Calculated properties

SSiZr [P4/nmm, No. 129]
functional: r²SCAN+rVV10
rigidity modulus: 96 GPa
modulus of elasticity: 234 GPa

Mo$_4$O$_{24}$P$_5$ [Cc, No. 9]
functional: r²SCAN+U
rigidity modulus: 31 GPa
modulus of elasticity: 79 GPa

Al$_5$Co$_6$Fe [P$\bar{3}$m1, No. 164]
functional: DFT-r2SCAN
rigidity modulus: 110 GPa
modulus of elasticity: 277 GPa

La6PtAg5 [Cmmm]
functional: DFT-r2SCAN
rigidity modulus: 15 GPa
modulus of elasticity: 43 GPa

double perovskite Ba$_2$LiO$_6$Re
functional: r²SCAN+rVV10
rigidity modulus: 52 GPa
modulus of elasticity: 133 GPa

Sc3PS2 [Immm]
functional: DFT-r2SCAN
rigidity modulus: 67 GPa
modulus of elasticity: 164 GPa

Rb2SrBr4 [Pbam]
functional: DFT-r2SCAN
rigidity modulus: 7 GPa
modulus of elasticity: 18 GPa

Al2SnO5 [C2/c]
functional: r²SCAN+rVV10
rigidity modulus: 122 GPa
modulus of elasticity: 309 GPa

Nb48Si15Sb [P1]
functional: DFT-r2SCAN
rigidity modulus: 75 GPa
modulus of elasticity: 198 GPa

AgBiTe$_2$ [R$\bar{3}$m, No. 166]
functional: r²SCAN+rVV10
rigidity modulus: 21 GPa
modulus of elasticity: 57 GPa

CsCl-type CdEu
functional: DFT-r2SCAN
rigidity modulus: 21 GPa
modulus of elasticity: 53 GPa

CsPtGe [Cmce]
functional: DFT-r2SCAN
rigidity modulus: 15 GPa
modulus of elasticity: 40 GPa

YSc2N3 [P-3m1]
functional: DFT-r2SCAN
rigidity modulus: 147 GPa
modulus of elasticity: 353 GPa

Cd$_3$In$_6$Mg$_2$ [P$\bar{1}$, No. 2]
functional: DFT-r2SCAN
rigidity modulus: 5 GPa
modulus of elasticity: 13 GPa

Cu$_2$GeS$_3$SeZn [Cm, No. 8]
functional: r²SCAN+rVV10
rigidity modulus: 35 GPa
modulus of elasticity: 92 GPa

CaO$_6$RhTe [P312, No. 149]
functional: r²SCAN+rVV10
rigidity modulus: 57 GPa
modulus of elasticity: 146 GPa

Zr9C2N4 [P-3c1]
functional: DFT-r2SCAN
rigidity modulus: 100 GPa
modulus of elasticity: 256 GPa

Co$_4$Fe$_7$Ga [C2/m, No. 12]
functional: DFT-r2SCAN
rigidity modulus: 105 GPa
modulus of elasticity: 267 GPa

Ba$_7$In$_3$O$_2$ [I4/mmm, No. 139]
functional: DFT-r2SCAN
rigidity modulus: 14 GPa
modulus of elasticity: 36 GPa

N$_{10}$Sc$_5$Zr$_4$ [C2/m, No. 12]
functional: DFT-r2SCAN
rigidity modulus: 151 GPa
modulus of elasticity: 367 GPa

AsP$_{15}$Pd$_{48}$ [Cm, No. 8]
functional: DFT-r2SCAN
rigidity modulus: 34 GPa
modulus of elasticity: 96 GPa

FeMn$_3$ [Immm, No. 71]
functional: DFT-r2SCAN
rigidity modulus: 76 GPa
modulus of elasticity: 178 GPa

Ge$_3$La$_4$ [I$\bar{4}$3d, No. 220]
functional: DFT-r2SCAN
rigidity modulus: 30 GPa
modulus of elasticity: 76 GPa

LaMg$_4$Ni$_2$ [P4$_2$/mnm, No. 136]
functional: DFT-r2SCAN
rigidity modulus: 22 GPa
modulus of elasticity: 59 GPa